Computed values

| Compound | Space group | Case | Method | Remark | Surface energy per unit area [J/m2] |
|---|---|---|---|---|---|
| ZnGeN2(11-20) | R3m, No. 160 | 8.0 Å thick film | PET-OMat-S+D3(BJ) (machine-learned potential) | - | 1.53 |
| YPdGe(110) | F-43m, No. 216 | 4.5 Å thick film | GGA-PBE | - | 1.03 |
| CdHg2S3(11-20) | P3m1, No. 156 | 6.2 Å thick film | MACE-MPA-0 (machine-learned potential) | - | 0.25 |
| Al2CoCu(110) | P4/mmm, No. 123 | 8.0 Å thick film | GGA-PBE | doubtful: it includes the strain energy of another functional's geometry | 1.52 |
| δ′-Ti2N(110) | I4_1/amd, No. 141 | 5.8 Å thick film | GGA-PBE | doubtful: it includes the strain energy of another functional's geometry | 2.71 |
| CoNiSi4(11-20) | R-3m, No. 166 | 7.5 Å thick film | r2SCAN+rVV10 | doubtful: it includes the strain energy of another functional's geometry | 1.95 |
| InGa2P2As(010) | Cm, No. 8 | 8.0 Å thick film | LDA | doubtful: it includes the strain energy of another functional's geometry | 0.82 |
| CaGa2Sb2(11-20) | R-3m, No. 166 | 4.4 Å thick film | rSCAN | doubtful: it includes the strain energy of another functional's geometry | 0.52 |